Simulation summary

Compound	Case	Functional	Result
intermediate in the aqueous cleavage of the Sn-O bond of Sn(CH3)(OH)2-OSn(OH)2CH3 (a cluster model of a tin-oxo resist) by HF with H3O⁺	3 further explicit waters, etchant at 1 mol/L, its parts already together, a path on which the metal first binds the new group; at this point: with the bond whole and a new group other than water on the metal	ωB97M-V/SMD//B3LYP-D4	Sn-O WBO (bond to leaving group) 0.31; net atomic charge of the tin centre from intrinsic atomic orbitals 1.89 e; charge of the departing O atom in the intrinsic atomic orbital basis -0.87 e; Wiberg bond index (WBI) for the new Sn-F bond 0.44
transition state in the aqueous cleavage of the Sn-O bond of Sn(OH)2F-OSn(OH)3 (a cluster model of SnO2) by OH⁻	3 further explicit waters, etchant at 1 mol/L, hydrolysis; at this point: Sn-O breaks	ωB97M-V/SMD//B3LYP-D4	Sn-O WBO (bond to leaving group) 0.07; net atomic charge of the tin centre from intrinsic atomic orbitals 2.00 e; charge of the departing O atom in the intrinsic atomic orbital basis -0.90 e
water-solvated Sn(OH)3-OIn(OH)2(H2O)	before any attack on the bond shown by the dash	ωB97M-V/SMD//B3LYP-D4	Sn-O WBO (bond to leaving group) 0.81; net atomic charge of the tin centre from intrinsic atomic orbitals 2.01 e; charge of the departing O atom in the intrinsic atomic orbital basis -1.06 e; highest occupied orbital eigenvalue εH -10.721 eV; lowest unoccupied MO energy (orbital may be spatially diffuse) -0.364 eV
the first intermediate in the aqueous cleavage of the Sn-O bond of Sn(CH3)(OH)2-OSn(OH)2CH3 (a cluster model of a tin-oxo resist) by NH3	3 further explicit waters, etchant at 1 mol/L, a path on which the metal first binds the new group; at this point: with the bond whole and a new group other than water on the metal	ωB97M-V/SMD//B3LYP-D4	Sn-O WBO (bond to leaving group) 0.66; net atomic charge of the tin centre from intrinsic atomic orbitals 1.82 e; charge of the departing O atom in the intrinsic atomic orbital basis -1.05 e; Wiberg bond index (WBI) for the new Sn-N bond 0.34
third transition state in the aqueous cleavage of the Sn-O bond of Sn(OH)3-OSn(OH)2CH3 (a cluster model of a tin-oxo resist) by HF	3 further explicit waters, etchant at 1 mol/L, a path on which the metal first binds the new group; at this point: Sn-O breaks	ωB97M-V/SMD//B3LYP-D4	Sn-O WBO (bond to leaving group) 0.04; net atomic charge of the tin centre from intrinsic atomic orbitals 2.01 e; charge of the departing O atom in the intrinsic atomic orbital basis -0.93 e
second activated complex formed as HF acts with H3O⁺ to break the Sn–O bond of Sn(OH)2F-OSn(OH)3 (a cluster mimicking SnO2) in aqueous solution	3 further explicit waters, etchant at 1 mol/L, its parts already together, a path on which the metal first binds the new group; at this point: 2 H transfers	ωB97M-V/SMD//B3LYP-D4	Sn-O WBO (bond to leaving group) 0.25; net atomic charge of the tin centre from intrinsic atomic orbitals 2.05 e; charge of the departing O atom in the intrinsic atomic orbital basis -0.73 e
the third transition state in the aqueous cleavage of the Sn-O bond of Sn(OH)3-OSn(OH)3 (a cluster model of SnO2) by F⁻	1 further explicit water, etchant at 1 mol/L, a path on which the metal first binds the new group; at this point: Sn-O breaks	ωB97M-V/SMD//B3LYP-D4	Sn-O WBO (bond to leaving group) 0.03; net atomic charge of the tin centre from intrinsic atomic orbitals 2.04 e; charge of the departing O atom in the intrinsic atomic orbital basis -0.92 e
the first intermediate in the aqueous cleavage of the Sn-O bond of Sn(OH)3-OSn(OH)3 (a cluster model of SnO2) by H2O2 (keeping its O-O bond)	3 further explicit waters, etchant at 1 mol/L, a path on which the metal first binds the new group; at this point: with the bond whole and a new group other than water on the metal	ωB97M-V/SMD//B3LYP-D4	Sn-O WBO (bond to leaving group) 0.42; net atomic charge of the tin centre from intrinsic atomic orbitals 1.96 e; charge of the departing O atom in the intrinsic atomic orbital basis -0.85 e
second transition state in the aqueous cleavage of the Sn-O bond of Sn(OH)3-OZn(OH)(H2O)2 (a cluster model of an oxide of In, Ga, Zn or Sn, such as IGZO or ITO) by HCl	3 further explicit waters, etchant at 1 mol/L, its parts already together, a path on which the metal first binds the new group; at this point: Sn-O breaks	ωB97M-V/SMD//B3LYP-D4	Sn-O WBO (bond to leaving group) 0.08; net atomic charge of the tin centre from intrinsic atomic orbitals 1.83 e; charge of the departing O atom in the intrinsic atomic orbital basis -1.10 e
the first transition state in the aqueous cleavage of the Sn-O bond of Sn(OH)3-OSn(OH)2CH3 (a cluster model of a tin-oxo resist) by HCl	3 further explicit waters, etchant at 1 mol/L, its parts already together, a path on which the metal first binds the new group; at this point: Sn-Cl forms	ωB97M-V/SMD//B3LYP-D4	Sn-O WBO (bond to leaving group) 0.33; net atomic charge of the tin centre from intrinsic atomic orbitals 1.93 e; charge of the departing O atom in the intrinsic atomic orbital basis -0.85 e; WBI of the forming Sn–Cl bond 0.11
transition state in the aqueous cleavage of the Sn-O bond of Sn(OH)3-OSn(OH)3 (a cluster model of SnO2) by OH⁻	no further explicit waters, etchant at 1 mol/L, hydrolysis; at this point: Sn-O breaks	ωB97M-V/SMD//B3LYP-D4	Sn-O WBO (bond to leaving group) 0.04; net atomic charge of the tin centre from intrinsic atomic orbitals 1.99 e; charge of the departing O atom in the intrinsic atomic orbital basis -0.91 e
the first transition state in the aqueous cleavage of the Sn-O bond of Sn(OH)3-OSi(OH)3 (a cluster model of a silicate of Sn) by HF	3 further explicit waters, etchant at 1 mol/L, a path on which the metal first binds the new group; at this point: Sn-F forms and 2 H transfers	ωB97M-V/SMD//B3LYP-D4	Sn-O WBO (bond to leaving group) 0.52; net atomic charge of the tin centre from intrinsic atomic orbitals 1.98 e; charge of the departing O atom in the intrinsic atomic orbital basis -1.02 e; WBI of the forming Sn–F bond 0.08
third transition state in the aqueous cleavage of the Sn-O bond of Sn(OH)3-OSn(OH)3 (a cluster model of SnO2) by HF2⁻ with NH4⁺	3 further explicit waters, etchant at 1 mol/L, its parts already together, a path on which the metal first binds the new group; at this point: Sn-O breaks	ωB97M-V/SMD//B3LYP-D4	Sn-O WBO (bond to leaving group) 0.05; net atomic charge of the tin centre from intrinsic atomic orbitals 2.03 e; charge of the departing O atom in the intrinsic atomic orbital basis -0.89 e
third transition state in the aqueous cleavage of the Sn-O bond of Sn(CH3)(OH)2-OSn(OH)2CH3 (a cluster model of a tin-oxo resist) by oxalic acid	3 further explicit waters, etchant at 1 mol/L, a path on which the metal first binds the new group; at this point: 2 H transfers	ωB97M-V/SMD//B3LYP-D4	Sn-O WBO (bond to leaving group) 0.51; net atomic charge of the tin centre from intrinsic atomic orbitals 1.84 e; charge of the departing O atom in the intrinsic atomic orbital basis -0.98 e
first intermediate in the aqueous cleavage of the Sn-O bond of Sn(OH)3-OSi(OH)3 (a cluster model of a silicate of Sn) by F⁻	3 further explicit waters, etchant at 1 mol/L, a path on which the metal first binds the new group; at this point: with the bond whole and a new group other than water on the metal	ωB97M-V/SMD//B3LYP-D4	Sn-O WBO (bond to leaving group) 0.51; net atomic charge of the tin centre from intrinsic atomic orbitals 1.98 e; charge of the departing O atom in the intrinsic atomic orbital basis -1.06 e; Wiberg bond index (WBI) for the new Sn-F bond 0.44
third activated complex of the reaction in which H3PO4 splits the tin–oxygen bond of Sn(OH)3-OSn(OH)3 (a cluster mimicking SnO2) in aqueous solution	3 further explicit waters, etchant at 1 mol/L, a path on which the metal first binds the new group; at this point: Sn-O breaks	ωB97M-V/SMD//B3LYP-D4	Sn-O WBO (bond to leaving group) 0.03; net atomic charge of the tin centre from intrinsic atomic orbitals 1.99 e; charge of the departing O atom in the intrinsic atomic orbital basis -0.85 e